Computed values

rev-vdW-DF2//r²SCAN+rVV10 gives the etch step (*O)2SiF2 + CH3F(g) → (*O)SiF3 + *OCH3 (CH3F breaking the Si-O back bond; once the site has reacted with 1 HF) on SiO₂ (amorphous, OH surface density 4.1/nm²) (at the Si that starts bonded to F at 1.57, F at 1.58, O at 1.60 and O at 1.61 Å, whose 1.61 Å bond breaks, 1.45 nm² cell) (remark: r2SCAN+rVV10 missed its lab check on barriers; one patch of a glass that a learned potential made; one site of one small amorphous model; the surface is metastable, as it has a lower form) an activation energy Ea with respect to the adsorbed reactant state of 2.20 eV, a transition-state energy relative to the separated reactants of 1.85 eV, a reverse barrier of 2.30 eV and an Ea,overall (largest value of later-state energy minus earlier-state energy) of 2.20 eV.